Simulation summary

Compound, Symmetry, Functional, Mean nearest-neighbour (NN) distance of sulfur for a coordination number of 3 [Å], Mean nearest-neighbour (NN) distance of selenium for a coordination number of 3 [Å]
Cd2PbSeS2, "Cm, #8", r²SCAN, 2.582, 2.686